SOGGA run on HgMg3Se3Te [P3m1] finished: softest optical mode frequency at q = 0 (negative if unstable) = 21.68 1/cm
PBEsol run on monoclinic scandium indium aluminum nitride (Sc2InAlN4) [C2/m], under uniaxial strain of -2.4% in the [100] direction, other dimensions fixed finished: softest optical mode frequency at q = 0 (negative if unstable) = 162.5 1/cm
PBEsol run on tetragonal ordered Hg0.2Zn0.8S [I-4m2] finished: softest optical mode frequency at q = 0 (negative if unstable) = 30.31 1/cm
SevenNet-0 (machine-learned potential) run on KLaPbF6 [P3] finished: softest optical mode frequency at q = 0 (negative if unstable) = 28.00 1/cm
r²SCAN run on tetragonal ordered Sc0.5Al0.5N [P-4m2], biaxial ε_∥ = -2%, (001) plane finished: softest optical mode frequency at q = 0 (negative if unstable) = 266.4 1/cm, lattice thermal conductivity at room temperature, averaged over x, y and z = 95.43 W m-1 K-1, κ_L perpendicular to c at room temperature = 112.0 W m-1 K-1, phonon thermal conductivity along the c-axis at room temperature = 62.35 W m-1 K-1, orientation-averaged phonon thermal conductivity at room temperature for isotopically pure material = 95.50 W m-1 K-1
PBEsol run on orthorhombic Li4CuNI2 [Immm] finished: softest optical mode frequency at q = 0 (negative if unstable) = 54.66 1/cm
r²SCAN run on cubic TiCo7 intermetallic [Fm-3m], with the lattice vectors of TiRh7 (remark: doubtful) finished: softest optical mode frequency at q = 0 (negative if unstable) = 105.2 1/cm
revPBE0 run on cubic ordered Rb0.5K0.5F [Fm-3m] finished: softest optical mode frequency at q = 0 (negative if unstable) = 99.32 1/cm